Compound; Symmetry; System; Method; Remark; Result
Co3Si; Cmcm; -; r2SCAN meta-GGA; -; "D(E) averaged from about 0.2 eV below to about 0.2 eV above EF 0.434 states/eV per atom; spin polarization near the Fermi level -6.94 %; max. atomic spin moment ms 1.840 μB"
fluorite AmO2; -; phosphorus-on-oxygen substitution (PO), 1/16 substitution; DFT (PBEsol); doubtful; ΔE_sub 6.79 eV
Cs2IrCl4Br2; I4/mmm; -; HSE06 hybrid DFT; -; max. atomic spin moment ms 0.692 μB
Ge3O4; Pbam; -; DFT (PBEsol); -; V/N 12.9 A^3/atom
WMo2Al; P42/mmc; manganese-on-tungsten substitution (MnW), 1/8 substitution; HSE06 hybrid DFT; -; D(E) averaged from about 0.4 eV below to about 0.4 eV above EF 0.380 states/eV per atom
InGaBSb3; Imm2; (100) surface plane, 8.3 Å slab; HSE06 hybrid DFT; -; ionization potential 4.35 eV
La6AlSb2; P-62m; -; DFT (PBEsol); -; bulk modulus B 51 GPa
InGa3N2As2; Pm; neutral Ga vacancy (site 1 of 3), 32-atom cell; DFT (PBEsol); -; D(E) averaged from about 0.4 eV below to about 0.4 eV above EF 0.143 states/eV per atom
HfZrPdS6; P1; -; MS1; doubtful: it includes the strain energy of another functional's geometry; ΔHf -1.06 eV atom⁻¹
KBa4Bi3O; I4/mcm; neutral oxygen vacancy defect (VO), 36-site supercell; HSE06 hybrid DFT; -; "calculated widest DOS gap near the Fermi level EF 0.950 eV; total spin moment ms of the cell 0.000 μB; max. atomic spin moment ms 0.000 μB"
CsK2At3; P-3m1; -; PET-MAD-S 1.6+D3(BJ) (machine-learned potential); -; ΔHf -1.57 eV atom⁻¹
TiTa2NbC4; I-4m2; (100) surface plane, 6.6 Å slab; r2SCAN meta-GGA; -; surface formation energy 1.65 J m-2
MnNi5; Cmmm; (100) surface plane, 7.0 Å slab; DFT (PBEsol); -; surface formation energy 2.68 J m-2
Sc3Sb2Te; -; (010)-cut slab, slab thickness ca. 12 Å, Miller indices {110} in the underlying cubic lattice, Nb substitution at the outermost Sb positions; optB88-vdW; -; D(E) averaged from about 0.2 eV below to about 0.2 eV above EF 1.460 states/eV per atom
SrRu2GeAs; I4mm; neutral arsenic vacancy defect (VAs), 25-atom cell, μi = μi(pure element); PET-OMAD-S (machine-learned potential); -; formation energy E_f 4.76 eV
ScInTiZnN; Pmmm; -; r2SCAN meta-GGA; -; V/N 16.5 A^3/atom